amorphous In-Ga-Zn oxide (In:Ga:Zn = 3:2:1), In atom (with a share of the trapped electrons; neighbours O at 2.08, 2.13 and 2.18 Å; nearest metal In at 2.92 Å; 1.67 Å from the defect) at an O vacancy (charge 0; the missing O was bonded to 4 In; nearest metals In at 1.7 Å, In at 2.1 Å, In at 2.1 Å, In at 2.3 Å and Ga at 3.3 Å) by r2SCAN (remark: not checked against measurements; a learned potential made the glass; with the core hole its sign may differ) => initial-state In 1s binding-energy shift (relative to its element's mean in the defect-free film) 0.33 eV, initial-state In 1s binding-energy shift (relative to the same atom without the defect) 0.47 eV
amorphous SiO2 with 4.1 OH per nm², those unreacted O-H bonds that were held in place (4 per cell) around the step O-H* + SiH2I2 → O-SiH2I* + HI, 1.5 nm² cell by finite-field PBEsol (remark: not checked against measurements; one small patch, and a learned potential made the glass; the product may have lower forms; each bond is taken as a local mode) => summed infrared intensity of their stretches (after the step, field normal to the surface) 27 km/mol
amorphous In-Zn oxide (In:Zn = 2:1), O atom (bonded to 2 In and 2 Zn; to 2 In and 3 Zn without the defect; 3.72 Å from the defect) at interstitial H (charge -1; as a hydroxyl; nearest metals In at 2.4 Å, In at 2.6 Å, Zn at 2.7 Å, Zn at 2.7 Å and In at 2.8 Å) by HSE06 on r²SCAN geometries (remark: such values missed their lab check; a learned potential made the glass; it may ionize in a larger cell; metals trap two of the electrons, and in HSE06 such forms are almost never as stable as charge +1) => quadrupole coupling C_Q of ¹⁷O -1.98 MHz
amorphous In-Ga-O with In:Ga = 1:5, O atom (bonded to 2 Ga; 4.00 Å from the defect) at an O vacancy (charge 0; the missing O was bonded to 4 Ga; nearest metals Ga at 1.9 Å, Ga at 1.9 Å, Ga at 2.4 Å, Ga at 2.8 Å and Ga at 3.1 Å) by r2SCAN (remark: such values missed their lab check; a learned potential made the glass; includes a lasting rearrangement of the glass; the sign means little, as η is near 1) => quadrupole coupling C_Q of ¹⁷O 3.64 MHz, field-gradient asymmetry η 1
the gas-phase protolysis HfCl4 + HBr → HfBrCl3 + HCl by ωB97M-V//ωB97X-D3(BJ) => Eckart tunneling factor at the highest transition state (100 °C) 1.1, Eckart tunneling factor at the highest transition state (200 °C) 1.1, Eckart tunneling factor at the highest transition state (300 °C) 1, Eckart tunneling factor at the highest transition state (400 °C) 1
monoclinic HfO2, complex of a vacancy on the O sublattice and Sr at the Hf position, charge -2, on the O site with 3 Hf at 2.04 to 2.14 Å, atom: Sr with 6 O at 2.28 to 2.56 Å, part of the defect by r2SCAN (remark: the vacancy's electrons may be shared out unevenly) => Bader charge of Sr (ground state) 1.51 e
beta-Ga2O3, complex of Ti at the Ga position and Li at the Ga position, charge 0, spin 1/2, on the Ga site with 4 O at a mean 1.84 Å and the Ga site with 6 O at a mean 2.00 Å, about C1 symmetry, nucleus: Ga with 6 O at 1.92 to 2.08 Å, 2.01 Å from the atom with the most spin by PBEsol on HSE06 geometries => net spin on the atom (in its Voronoi cell) -0.005 electrons
β-Si3N4(0001) functionalized with 6.0 NH2 and 6.0 NH per square nanometer, reaction N-H* + Ge(OEt)4 → N-Ge(OEt)3* + EtOH (first ligand exchange), 1.50 nm² supercell by r²SCAN+rVV10 => length of the new Ge-N bond in the product 1.79 Å